## amorphous phase of In-Ga-Zn-O with 2:1:3 cation stoichiometry, Zn atom (bonded to 4 O; 3.86 Å from the defect) at an O vacancy (charge +2; the missing O was bonded to 2 In and 2 Zn; nearest metals Zn at 1.8 Å, In at 2.6 Å, Zn at 2.6 Å, In at 2.7 Å and In at 3.4 Å)
r²SCAN results
remark: not checked against measurements; a learned potential made the glass; includes a lasting rearrangement of the glass; without the cell's charged background, about 0.2 eV higher per unit of positive charge; with the core hole its sign may differ
Zn 1s XPS binding energy shift (initial-state approximation) referenced to the mean of all Zn sites in the defect-free film: 0.49 eV
initial-state contribution to the Zn 1s binding energy shift, referenced to the same atom with no defect present: -0.02 eV

## Ga-Zn-O in the amorphous phase (Ga:Zn at. ratio 1:5), Zn atom (bonded to 4 O; 3.18 Å from the defect) at an O vacancy holding one H (charge +1; as H on metal; the missing O was bonded to 2 Ga and 1 Zn; nearest metals Ga at 1.9 Å, Ga at 2.0 Å, Zn at 2.6 Å, Zn at 3.0 Å and Zn at 3.4 Å)
r²SCAN results
remark: not checked against measurements; a learned potential made the glass; without the cell's charged background, about 0.2 eV higher per unit of positive charge; with the core hole its sign may differ
Zn 1s XPS binding energy shift (initial-state approximation) referenced to the mean of all Zn sites in the defect-free film: 0.11 eV
initial-state contribution to the Zn 1s binding energy shift, referenced to the same atom with no defect present: 0.20 eV

## In-Zn-O in the amorphous phase (In:Zn at. ratio 1:3), Zn atom (bonded to 4 O; 3.68 Å from the defect) at an O vacancy (charge +2; the missing O was bonded to 2 In and 1 Zn; nearest metals In at 2.4 Å, In at 2.4 Å, Zn at 2.7 Å, Zn at 3.0 Å and Zn at 3.4 Å)
r²SCAN results
remark: not checked against measurements; a learned potential made the glass; without the cell's charged background, about 0.2 eV higher per unit of positive charge; with the core hole its sign may differ
Zn 1s XPS binding energy shift (initial-state approximation) referenced to the mean of all Zn sites in the defect-free film: -0.24 eV
initial-state contribution to the Zn 1s binding energy shift, referenced to the same atom with no defect present: -0.09 eV

## Ga-Zn-O in the amorphous phase (Ga:Zn at. ratio 1:2), Zn atom (bonded to 4 O; 4.00 Å from the defect) at an O vacancy holding one H (charge -1; as H on metal; the missing O was bonded to 1 Ga and 2 Zn; nearest metals Zn at 1.4 Å, Ga at 1.6 Å, Zn at 2.3 Å, Zn at 3.2 Å and Zn at 3.3 Å)
r²SCAN results
remark: not checked against measurements; a learned potential made the glass; metals trap two of the electrons, and in HSE06 such forms are almost never as stable as charge +1; without the cell's charged background, about 0.2 eV higher per unit of positive charge; with the core hole its sign may differ
Zn 1s XPS binding energy shift (initial-state approximation) referenced to the mean of all Zn sites in the defect-free film: -0.23 eV
initial-state contribution to the Zn 1s binding energy shift, referenced to the same atom with no defect present: 0.09 eV

## amorphous Ga-Zn oxide (Ga:Zn = 1:1), Zn atom (bonded to 4 O; 3.70 Å from the defect) at interstitial H (charge +1; as a hydroxyl; nearest metals Zn at 2.3 Å, Zn at 2.3 Å, Ga at 2.4 Å, Zn at 2.5 Å and Ga at 3.0 Å)
r²SCAN results
remark: not checked against measurements; a learned potential made the glass; without the cell's charged background, about 0.2 eV higher per unit of positive charge; with the core hole its sign may differ
Zn 1s XPS binding energy shift (initial-state approximation) referenced to the mean of all Zn sites in the defect-free film: 0.17 eV
initial-state contribution to the Zn 1s binding energy shift, referenced to the same atom with no defect present: 0.09 eV

## In-Zn-O in the amorphous phase (In:Zn at. ratio 1:2), Zn atom (bonded to 4 O and 1 H; to 4 O without the defect; 2.13 Å from the defect) at an O vacancy holding one H (charge +1; as H on metal; the missing O was bonded to 2 In and 2 Zn; nearest metals Zn at 2.0 Å, In at 2.1 Å, Zn at 2.1 Å, In at 2.5 Å and Zn at 2.9 Å)
r²SCAN results
remark: not checked against measurements; a learned potential made the glass; without the cell's charged background, about 0.2 eV higher per unit of positive charge; with the core hole its sign may differ
Zn 1s XPS binding energy shift (initial-state approximation) referenced to the mean of all Zn sites in the defect-free film: 0.14 eV
initial-state contribution to the Zn 1s binding energy shift, referenced to the same atom with no defect present: 0.35 eV

## amorphous In-Ga-Zn oxide (In:Ga:Zn = 1:1:4), Zn atom (bonded to 4 O; 3.74 Å from the defect) at an O vacancy (charge 0; the missing O was bonded to 4 Zn; nearest metals Zn at 1.6 Å, Zn at 1.7 Å, Zn at 1.8 Å, Zn at 1.8 Å and Ga at 3.5 Å)
r²SCAN results
remark: not checked against measurements; a learned potential made the glass; with the core hole its sign may differ
Zn 1s XPS binding energy shift (initial-state approximation) referenced to the mean of all Zn sites in the defect-free film: -0.54 eV
initial-state contribution to the Zn 1s binding energy shift, referenced to the same atom with no defect present: 0.01 eV

## amorphous phase of In-Ga-Zn-O with 4:1:1 cation stoichiometry, Zn atom (bonded to 5 O; 3.54 Å from the defect) at interstitial H (charge -1; as a hydroxyl; nearest metals In at 2.6 Å, In at 2.7 Å, In at 2.7 Å, In at 2.7 Å and In at 2.7 Å)
r²SCAN results
remark: not checked against measurements; a learned potential made the glass; the structure isn't a minimum in HSE06; it may ionize in a larger cell; metals trap two of the electrons, and in HSE06 such forms are almost never as stable as charge +1; without the cell's charged background, about 0.2 eV higher per unit of positive charge; with the core hole its sign may differ
Zn 1s XPS binding energy shift (initial-state approximation) referenced to the mean of all Zn sites in the defect-free film: -0.04 eV
initial-state contribution to the Zn 1s binding energy shift, referenced to the same atom with no defect present: 0.07 eV

## amorphous In-Zn oxide (In:Zn = 1:5), Zn atom (bonded to 4 O; to 5 O without the defect; 2.42 Å from the defect) at an O vacancy (charge 0; the missing O was bonded to 4 Zn; nearest metals Zn at 1.7 Å, Zn at 1.7 Å, Zn at 1.8 Å, Zn at 2.4 Å and Zn at 3.2 Å)
r²SCAN results
remark: not checked against measurements; a learned potential made the glass; with the core hole its sign may differ
Zn 1s XPS binding energy shift (initial-state approximation) referenced to the mean of all Zn sites in the defect-free film: 0.46 eV
initial-state contribution to the Zn 1s binding energy shift, referenced to the same atom with no defect present: 0.56 eV

## Ga-Zn-O in the amorphous phase (Ga:Zn at. ratio 2:1), Zn atom (bonded to 4 O; 3.65 Å from the defect) at interstitial H (charge -1; as H on metal; nearest metals Zn at 1.7 Å, Ga at 1.7 Å, Ga at 2.8 Å, Ga at 3.0 Å and Ga at 3.4 Å)
r²SCAN results
remark: not checked against measurements; a learned potential made the glass; usually not the lowest form at this charge; without the cell's charged background, about 0.2 eV higher per unit of positive charge; with the core hole its sign may differ
Zn 1s XPS binding energy shift (initial-state approximation) referenced to the mean of all Zn sites in the defect-free film: 0.28 eV
initial-state contribution to the Zn 1s binding energy shift, referenced to the same atom with no defect present: -0.11 eV

## amorphous phase of In-Ga-Zn-O with 1:3:6 cation stoichiometry, Zn atom (neighbours O at 1.93, 2.01 and 2.04 Å; H at 1.64 Å; nearest metal Zn at 2.92 Å; 1.64 Å from the defect) at an O vacancy holding two H (charge +2; as one H on metal and a hydroxyl; the missing O was bonded to 4 Zn; nearest metals Zn at 1.8 Å, Zn at 2.1 Å, Zn at 2.7 Å, Zn at 2.9 Å and Ga at 3.5 Å)
r²SCAN results
remark: not checked against measurements; a learned potential made the glass; without the cell's charged background, about 0.2 eV higher per unit of positive charge; with the core hole its sign may differ
Zn 1s XPS binding energy shift (initial-state approximation) referenced to the mean of all Zn sites in the defect-free film: 0.66 eV
initial-state contribution to the Zn 1s binding energy shift, referenced to the same atom with no defect present: 0.83 eV

## amorphous phase of In-Ga-Zn-O with 5:1:6 cation stoichiometry, Zn atom (bonded to 4 O; 3.95 Å from the defect) at interstitial H (charge -1; as H on metal; nearest metals Zn at 1.6 Å, Zn at 1.7 Å, In at 3.1 Å, In at 3.4 Å and Zn at 3.4 Å)
r²SCAN results
remark: not checked against measurements; a learned potential made the glass; usually not the lowest form at this charge; includes a lasting rearrangement of the glass; without the cell's charged background, about 0.2 eV higher per unit of positive charge; with the core hole its sign may differ
Zn 1s XPS binding energy shift (initial-state approximation) referenced to the mean of all Zn sites in the defect-free film: 0.50 eV
initial-state contribution to the Zn 1s binding energy shift, referenced to the same atom with no defect present: 0.23 eV